DFT results

r2SCAN+rVV10 predicts that NbCl5 on an otherwise clean Rh(111) surface (coverage 1.01 per nm², intact) (remark: at best metastable, as a reacted form is lower in r2SCAN+rVV10) has an E_def,surf of 0.36 eV, a distortion energy of the adsorbate, E_dist,ads of 2.73 eV, an adsorbate-surface interaction energy relative to the deformed fragments of -7.10 eV, a nonlocal dispersion contribution to the adsorption energy of -0.96 eV, an adsorption-induced change in zero-point energy of 0.01 eV and a highest adsorbate harmonic frequency of 355 1/cm.

DFT-r2SCAN predicts that an In atom (bonded to 5 O; 3.59 Å from the defect) at an O vacancy (charge +2; the missing O was bonded to 3 In and 1 Ga; nearest metals Ga at 1.6 Å, In at 2.1 Å, In at 2.5 Å, In at 2.8 Å and In at 3.3 Å) in amorphous In-Ga-Zn oxide (In:Ga:Zn = 4:1:1) (remark: such values missed their lab check, which had only other elements; a learned potential made the glass) has a ¹¹⁵In C_Q of 208 MHz and an EFG tensor asymmetry of 0.29.

PBE0-D3(BJ)//ωB97X-D3(BJ) predicts that gaseous VO2 (name: vanadium dioxide) (remark: the double hybrid and the other functionals disagree) has a first adiabatic ionization energy of 8.77 eV.

r2SCAN with half a core hole gives an O atom (neighbours Ga at 1.87 Å (which has 4 O), Ga at 1.87 Å (5 O), Ga at 1.90 Å (5 O)) in amorphous phase of In-Ga-Zn-O with 2:2:1 cation stoichiometry (defect-free, quenched sample 2, 1 eV broadening, energy scale calibrated to ZnO's measured peak) (remark: such values missed their lab check; a learned potential made the glass) a photon energy at which the O K-edge absorption cross section first reaches 0.25 Mb of 533.44 eV, an O K-edge XAS centroid (528–548 eV) of 539.18 eV and a position of the only O K-edge absorption peak of 538.4 eV.